Simulation summary

When bulk BiTaO4 (phase not stated) is measured, the band gap is 2.7 eV. With HISS, we obtain for the (010) facet of monoclinic BiTaO4 (bismuth tantalate) in Cm, #8 (5.9 Å thick film) a calculated bandgap of 4.79 eV.

With HSE, we obtain for a film, in (010) orientation, of ruthenium tin selenide (RuSnSe) (around 9 Å in thickness, indices relative to the ordered structure's axes, outermost Se exchanged for Te) a calculated bandgap of 0.00 eV.

With GGA-PBEsol, we obtain for La3YSc2O6 in C2/m a calculated bandgap of 0.00 eV.

Calculations on the (010) facet of monoclinic calcium lanthanum hafnium oxide (CaLa2HfO6) in P21/c, #14 (9.0 Å thick film) with HSE yield a calculated bandgap of 4.43 eV.